Computed values

HSE06 on r2SCAN geometries run on amorphous indium gallium zinc oxide with an atomic ratio of In:Ga:Zn = 3:2:1, O atom (bonded to 2 In and 1 Zn; 3.36 Å from the defect) at an O vacancy holding one H (charge -1; as H on metal; the missing O was bonded to 2 In and 2 Ga; nearest metals Ga at 2.0 Å, In at 2.1 Å, In at 2.2 Å, Ga at 2.2 Å and In at 3.5 Å) (remark: such values missed their lab check; a learned potential made the glass; metals trap two of the electrons, and in HSE06 such forms are almost never as stable as charge +1) finished: quadrupole coupling C_Q of ¹⁷O = 5.07 MHz
LAK on r2SCAN geometries run on amorphous indium gallium zinc oxide with an atomic ratio of In:Ga:Zn = 4:1:1, O atom (bonded to 2 In and 2 Zn; to 2 In and 1 Zn without the defect; 3.62 Å from the defect) at an O vacancy holding one H (charge -1; as H on metal; the missing O was bonded to 1 In and 2 Ga; nearest metals Zn at 1.7 Å, In at 1.8 Å, In at 2.3 Å, In at 2.4 Å and Ga at 3.5 Å) (remark: such values missed their lab check; a learned potential made the glass; metals trap two of the electrons, and in HSE06 such forms are almost never as stable as charge +1) finished: quadrupole coupling C_Q of ¹⁷O = 3.68 MHz
HSE06 on r2SCAN geometries run on indium zinc oxide (amorphous, 1 In per 3 Zn), O atom (bonded to 1 In and 3 Zn; 3.30 Å from the defect) at interstitial H (charge -1; as a hydroxyl; nearest metals Zn at 2.3 Å, Zn at 2.4 Å, Zn at 2.5 Å, Zn at 2.7 Å and Zn at 2.9 Å) (remark: such values missed their lab check; a learned potential made the glass; it may ionize in a larger cell; metals trap two of the electrons, and in HSE06 such forms are almost never as stable as charge +1; includes a lasting rearrangement of the glass) finished: quadrupole coupling C_Q of ¹⁷O = 2.92 MHz
LAK on r2SCAN geometries run on a-InGaZnO4 at a low density of 5.24 g/cm³, O atom (bonded to 1 In, 1 Ga and 2 Zn; 3.19 Å from the defect) at an O vacancy (charge +2; the missing O was bonded to 1 In, 1 Ga and 1 Zn; nearest metals In at 2.5 Å, Zn at 2.7 Å, Ga at 2.8 Å, Zn at 3.0 Å and In at 3.1 Å) (remark: such values missed their lab check; a learned potential made the glass; the sign means little, as η is near 1) finished: quadrupole coupling C_Q of ¹⁷O = 1.46 MHz
LAK on r2SCAN geometries run on amorphous indium gallium zinc oxide with an atomic ratio of In:Ga:Zn = 10:1:1, O atom (bonded to 4 In; 2.75 Å from the defect) at interstitial H (charge -1; as a hydroxyl; nearest metals Ga at 2.4 Å, In at 2.8 Å, In at 3.0 Å, In at 3.1 Å and In at 3.1 Å) (remark: such values missed their lab check; a learned potential made the glass; metals trap two of the electrons, and in HSE06 such forms are almost never as stable as charge +1; includes a lasting rearrangement of the glass; the sign means little, as η is near 1) finished: quadrupole coupling C_Q of ¹⁷O = -1.82 MHz
r2SCAN run on amorphous In-Ga-Zn oxide (In:Ga:Zn = 4:2:3), O atom (bonded to 2 In and 2 Zn; 2.95 Å from the defect) at an O vacancy (charge 0; the missing O was bonded to 3 In and 1 Zn; nearest metals In at 1.7 Å, In at 2.1 Å, Zn at 2.4 Å, In at 2.7 Å and Zn at 3.1 Å) (remark: such values missed their lab check; a learned potential made the glass; it may ionize in a larger cell) finished: quadrupole coupling C_Q of ¹⁷O = -3.43 MHz, field-gradient asymmetry η = 0.52
HSE06 on r2SCAN geometries run on amorphous In-Ga-Zn oxide (In:Ga:Zn = 1:3:6), O atom (bonded to 2 Ga and 2 Zn; 2.97 Å from the defect) at an O vacancy holding one H (charge +1; as H on metal; the missing O was bonded to 2 Ga and 1 Zn; nearest metals Ga at 1.8 Å, Zn at 2.3 Å, Ga at 2.3 Å, Zn at 3.1 Å and Ga at 3.1 Å) (remark: such values missed their lab check; a learned potential made the glass) finished: quadrupole coupling C_Q of ¹⁷O = -3.41 MHz
HSE06 on r2SCAN geometries run on indium gallium oxide (amorphous, 1 In per 1 Ga), O atom (bonded to 1 In and 2 Ga; to 3 Ga without the defect; 3.03 Å from the defect) at interstitial H (charge +1; as a hydroxyl; nearest metals Ga at 2.4 Å, In at 2.7 Å, In at 2.8 Å, Ga at 3.1 Å and Ga at 3.3 Å) (remark: such values missed their lab check; a learned potential made the glass) finished: quadrupole coupling C_Q of ¹⁷O = 3.37 MHz
r2SCAN run on amorphous indium gallium zinc oxide with an atomic ratio of In:Ga:Zn = 2:2:1, O atom (neighbours In at 2.09 Å (which has 5 O), In at 2.10 Å (6 O), In at 2.10 Å (3 O); 3.03 Å from the defect) at interstitial H (charge -1; as H on metal; nearest metals In at 1.7 Å, In at 3.1 Å, In at 3.2 Å, Ga at 3.4 Å and Ga at 3.5 Å) (remark: such values missed their lab check; a learned potential made the glass; usually not the lowest form at this charge; includes a lasting rearrangement of the glass) finished: quadrupole coupling C_Q of ¹⁷O = 4.34 MHz, field-gradient asymmetry η = 0.68
HSE06 on r2SCAN geometries run on indium gallium oxide (amorphous, 1 In per 2 Ga), O atom (bonded to 2 In and 2 Ga; 3.91 Å from the defect) at an O vacancy holding one H (charge +1; as H on metal; the missing O was bonded to 1 In and 2 Ga; nearest metals Ga at 1.9 Å, Ga at 2.0 Å, In at 2.3 Å, In at 3.3 Å and Ga at 3.5 Å) (remark: such values missed their lab check; a learned potential made the glass) finished: quadrupole coupling C_Q of ¹⁷O = 3.35 MHz
r2SCAN run on amorphous In2O3, O atom (bonded to 3 In; 2.86 Å from the defect) at interstitial H (charge -1; as a hydroxyl; nearest metals In at 2.6 Å, In at 2.6 Å, In at 2.8 Å, In at 2.9 Å and In at 3.0 Å) (remark: such values missed their lab check; a learned potential made the glass; it may ionize in a larger cell; metals trap two of the electrons, and in HSE06 such forms are almost never as stable as charge +1; includes a lasting rearrangement of the glass) finished: quadrupole coupling C_Q of ¹⁷O = 5.80 MHz, field-gradient asymmetry η = 0.51
r2SCAN with semicore states run on amorphous indium gallium zinc oxide with an atomic ratio of In:Ga:Zn = 1:3:2, O atom (bonded to 1 Ga and 3 Zn at 1.81 to 2.04 Å), defect-free, quenched sample 4 (remark: such values missed their lab check; a learned potential made the glass; the sign means little, as η is near 1) finished: quadrupole coupling C_Q of ¹⁷O = 2.71 MHz
HSE06 on r2SCAN geometries run on amorphous indium gallium zinc oxide with an atomic ratio of In:Ga:Zn = 2:1:2, O atom (bonded to 2 In, 1 Ga and 1 Zn at 1.88 to 2.34 Å), defect-free, quenched sample 2 (remark: such values missed their lab check; a learned potential made the glass) finished: quadrupole coupling C_Q of ¹⁷O = 1.81 MHz
LAK on r2SCAN geometries run on amorphous indium gallium zinc oxide with an atomic ratio of In:Ga:Zn = 1:1:2, O atom (bonded to 2 In, 1 Ga and 1 Zn at 1.91 to 2.32 Å), defect-free, quenched sample 1 (remark: such values missed their lab check; a learned potential made the glass) finished: quadrupole coupling C_Q of ¹⁷O = -1.87 MHz
HSE06 on r2SCAN geometries run on amorphous In-Zn oxide (In:Zn = 1:1), O atom (bonded to 4 In; 2.66 Å from the defect) at an O vacancy holding one H (charge +1; as H on metal; the missing O was bonded to 4 In; nearest metals In at 2.1 Å, In at 2.1 Å, In at 2.4 Å, In at 2.5 Å and In at 3.6 Å) (remark: such values missed their lab check; a learned potential made the glass) finished: quadrupole coupling C_Q of ¹⁷O = 2.39 MHz
r2SCAN run on indium gallium oxide (amorphous, 2 In per 1 Ga), O atom (bonded to 3 In and 1 Ga at 1.88 to 2.35 Å) (the higher in coupling of 2 such), defect-free, quenched sample 2 (remark: such values missed their lab check; a learned potential made the glass) finished: quadrupole coupling C_Q of ¹⁷O = 3.38 MHz, field-gradient asymmetry η = 0.29
HSE06 on r2SCAN geometries run on amorphous In-Ga-Zn oxide (In:Ga:Zn = 3:1:2), O atom (bonded to 2 In and 2 Zn at 1.92 to 2.18 Å), defect-free, quenched sample 5 (remark: such values missed their lab check; a learned potential made the glass) finished: quadrupole coupling C_Q of ¹⁷O = -0.57 MHz
HSE06 on r2SCAN geometries run on amorphous In-Ga-Zn oxide (In:Ga:Zn = 2:1:1), O atom (bonded to 1 In, 1 Ga and 2 Zn; 3.34 Å from the defect) at an O vacancy holding one H (charge +1; as H on metal; the missing O was bonded to 3 In and 1 Zn; nearest metals Zn at 1.9 Å, In at 2.2 Å, In at 2.4 Å, In at 2.6 Å and In at 3.5 Å) (remark: such values missed their lab check; a learned potential made the glass) finished: quadrupole coupling C_Q of ¹⁷O = 2.62 MHz
LAK on r2SCAN geometries run on indium zinc oxide (amorphous, 1 In per 2 Zn), O atom (bonded to 2 In and 2 Zn; 2.71 Å from the defect) at an O vacancy holding two H (charge +2; as one H on metal and a hydroxyl; the missing O was bonded to 2 In and 2 Zn; nearest metals Zn at 2.0 Å, In at 2.1 Å, In at 2.6 Å, Zn at 3.0 Å and Zn at 3.0 Å) (remark: such values missed their lab check; a learned potential made the glass) finished: quadrupole coupling C_Q of ¹⁷O = 1.71 MHz
HSE06 on r2SCAN geometries run on amorphous indium gallium zinc oxide with an atomic ratio of In:Ga:Zn = 1:2:1, O atom (bonded to 1 In, 1 Ga and 1 Zn; 3.94 Å from the defect) at interstitial H (charge -1; as a hydroxyl; nearest metals Zn at 2.3 Å, Zn at 2.4 Å, Ga at 2.5 Å, In at 2.7 Å and In at 3.0 Å) (remark: such values missed their lab check; a learned potential made the glass; metals trap two of the electrons, and in HSE06 such forms are almost never as stable as charge +1) finished: quadrupole coupling C_Q of ¹⁷O = 4.32 MHz
HSE06 on r2SCAN geometries run on amorphous indium gallium zinc oxide with an atomic ratio of In:Ga:Zn = 5:1:6, O atom (neighbours Ga at 1.84 Å (which has 4 O), In at 2.13 Å (6 O), In at 2.27 Å (6 O); 3.88 Å from the defect) at an O vacancy holding one H (charge +1; as H on metal; the missing O was bonded to 1 In, 1 Ga and 1 Zn; nearest metals Ga at 1.8 Å, Zn at 2.0 Å, In at 2.5 Å, Zn at 3.3 Å and In at 3.8 Å) (remark: such values missed their lab check; a learned potential made the glass) finished: quadrupole coupling C_Q of ¹⁷O = 4.82 MHz, field-gradient asymmetry η = 0.53